Within binary-encounter-Bethe (BEB) theory on G0W0 levels//ωB97X-D3(BJ), gaseous SrMe (name: methylstrontium) (remark: not checked against measurements) is found to have a total ionization cross section at an incident electron energy of 50 eV of 10.0 Å², a total ionization cross section at an incident electron energy of 70 eV of 9.37 Å², a total ionization cross section at an incident electron energy of 100 eV of 8.28 Å², a total ionization cross section at an incident electron energy of 200 eV of 5.80 Å², a total ionization cross section at an incident electron energy of 500 eV of 3.11 Å² and a total ionization cross section at an incident electron energy of 1000 eV of 1.82 Å². gaseous LaEt2(OH) (name: diethyl(hydroxo)lanthanum) was studied in binary-encounter-Bethe (BEB) theory on Hartree-Fock orbitals with an ωB97M-V threshold (remark: not checked against measurements), where its total ionization cross section at an incident electron energy of 50 eV equals 18.6 Å², its total ionization cross section at an incident electron energy of 70 eV equals 19.5 Å², its total ionization cross section at an incident electron energy of 100 eV equals 18.8 Å², its total ionization cross section at an incident electron energy of 200 eV equals 14.8 Å², its total ionization cross section at an incident electron energy of 500 eV equals 8.62 Å² and its total ionization cross section at an incident electron energy of 1000 eV equals 5.20 Å². Within binary-encounter-Bethe (BEB) theory on G0W0 levels//ωB97X-D3(BJ), gaseous TaF(NH2) (name: amidofluorotantalum) (remark: not checked against measurements; a ground state's spin is unsure) is found to have a total ionization cross section at an incident electron energy of 50 eV of 9.60 Å², a total ionization cross section at an incident electron energy of 70 eV of 9.94 Å², a total ionization cross section at an incident electron energy of 100 eV of 9.62 Å², a total ionization cross section at an incident electron energy of 200 eV of 7.71 Å², a total ionization cross section at an incident electron energy of 500 eV of 4.61 Å² and a total ionization cross section at an incident electron energy of 1000 eV of 2.82 Å². Within binary-encounter-Bethe (BEB) theory on G0W0 levels//ωB97X-D3(BJ), gaseous Cu(NHMe) (name: (methylamido)copper) (remark: not checked against measurements) is found to have a total ionization cross section at an incident electron energy of 50 eV of 9.34 Å², a total ionization cross section at an incident electron energy of 70 eV of 10.1 Å², a total ionization cross section at an incident electron energy of 100 eV of 10.2 Å², a total ionization cross section at an incident electron energy of 200 eV of 8.93 Å², a total ionization cross section at an incident electron energy of 500 eV of 5.88 Å² and a total ionization cross section at an incident electron energy of 1000 eV of 3.78 Å². Within binary-encounter-Bethe (BEB) theory on Hartree-Fock orbitals with an ωB97M-V threshold, gaseous Co(MeCp)(chd) (name: (1,3-cyclohexadiene)(methylcyclopentadienyl)cobalt) (remark: not checked against measurements; its ionization threshold is unsure) is found to have a total ionization cross section at an incident electron energy of 50 eV of 27.2 Å², a total ionization cross section at an incident electron energy of 70 eV of 29.4 Å², a total ionization cross section at an incident electron energy of 100 eV of 29.3 Å², a total ionization cross section at an incident electron energy of 200 eV of 24.2 Å², a total ionization cross section at an incident electron energy of 500 eV of 14.7 Å² and a total ionization cross section at an incident electron energy of 1000 eV of 9.07 Å². gaseous Ru(vtms)(CO)3 (name: tricarbonyl(vinyltrimethylsilane)ruthenium) was studied in binary-encounter-Bethe (BEB) theory on G0W0 levels//ωB97X-D3(BJ) (remark: not checked against measurements), where its total ionization cross section at an incident electron energy of 50 eV equals 31.6 Å², its total ionization cross section at an incident electron energy of 70 eV equals 33.6 Å², its total ionization cross section at an incident electron energy of 100 eV equals 33.0 Å², its total ionization cross section at an incident electron energy of 200 eV equals 26.5 Å², its total ionization cross section at an incident electron energy of 500 eV equals 15.8 Å² and its total ionization cross section at an incident electron energy of 1000 eV equals 9.61 Å². gaseous 4-MeC6H4NH2 (name: 4-methylaniline) was studied in binary-encounter-Bethe (BEB) theory on G0W0 levels//ωB97X-D3(BJ) (remark: not checked against measurements), where its total ionization cross section at an incident electron energy of 50 eV equals 19.1 Å², its total ionization cross section at an incident electron energy of 70 eV equals 20.1 Å², its total ionization cross section at an incident electron energy of 100 eV equals 19.4 Å², its total ionization cross section at an incident electron energy of 200 eV equals 15.3 Å², its total ionization cross section at an incident electron energy of 500 eV equals 8.91 Å² and its total ionization cross section at an incident electron energy of 1000 eV equals 5.39 Å². gaseous LaEt2(NH2) (name: amidodiethyllanthanum) was studied in binary-encounter-Bethe (BEB) theory on G0W0 levels//ωB97X-D3(BJ) (remark: not checked against measurements), where its total ionization cross section at an incident electron energy of 50 eV equals 22.3 Å², its total ionization cross section at an incident electron energy of 70 eV equals 23.0 Å², its total ionization cross section at an incident electron energy of 100 eV equals 21.9 Å², its total ionization cross section at an incident electron energy of 200 eV equals 16.9 Å², its total ionization cross section at an incident electron energy of 500 eV equals 9.67 Å² and its total ionization cross section at an incident electron energy of 1000 eV equals 5.80 Å². Within binary-encounter-Bethe (BEB) theory on G0W0 levels//ωB97X-D3(BJ), gaseous Ni(OH)(Me-amd) (name: (N,N'-dimethylacetamidinato)(hydroxo)nickel) (remark: not checked against measurements) is found to have a total ionization cross section at an incident electron energy of 50 eV of 18.7 Å², a total ionization cross section at an incident electron energy of 70 eV of 20.4 Å², a total ionization cross section at an incident electron energy of 100 eV of 20.6 Å², a total ionization cross section at an incident electron energy of 200 eV of 17.5 Å², a total ionization cross section at an incident electron energy of 500 eV of 11.0 Å² and a total ionization cross section at an incident electron energy of 1000 eV of 6.85 Å². gaseous Bi(NMe2) (name: (dimethylamido)bismuth) was studied in binary-encounter-Bethe (BEB) theory on G0W0 levels//ωB97X-D3(BJ) (remark: not checked against measurements; a ground state's spin is unsure), where its total ionization cross section at an incident electron energy of 50 eV equals 13.9 Å², its total ionization cross section at an incident electron energy of 70 eV equals 14.1 Å², its total ionization cross section at an incident electron energy of 100 eV equals 13.3 Å², its total ionization cross section at an incident electron energy of 200 eV equals 10.1 Å², its total ionization cross section at an incident electron energy of 500 eV equals 5.70 Å² and its total ionization cross section at an incident electron energy of 1000 eV equals 3.41 Å².